## dysprosium pyrogermanate [#12]
HSE06 results
remark: 4f levels left out
computed Eg^dir: 5.85 eV
computed fundamental gap including spin–orbit effects: 5.85 eV

## Cd2MgS3 [#36]
r²SCANh results
computed Eg^dir: 3.01 eV
computed fundamental gap including spin–orbit effects: 2.99 eV
density: 3.93 g cm⁻³
energy above the lowest-energy combination of other phases: 8 meV per atom

## double perovskite TaNdSr2O6
HSE06 results
remark: 4f levels left out
computed Eg^dir: 5.44 eV
computed fundamental gap including spin–orbit effects: 5.23 eV

## calcium tellurate [#60]
HSE06 results
computed Eg^dir: 4.49 eV
computed fundamental gap including spin–orbit effects: 4.49 eV
density: 4.62 g cm⁻³
energy above the lowest-energy combination of other phases: -68 meV per atom